When Li_Ga–P_N in wurtzite gallium mononitride (#186) (charge -2, atom: Li with 3 N at 2.00 Å and 1 P at 2.23 Å, part of the defect) is calculated with r2SCAN ΔSCF (remark: such values missed their lab check, which had only other elements), the ΔE_B(Li 1s) relative to Li_Ga (q = -2) is 0.00 eV, the Li 1s initial-state CLS vs. Li_Ga (q = -2) is 0.27 eV and the final-state component of the Li 1s CLS (vs. Li_Ga with q = -2) is -0.27 eV.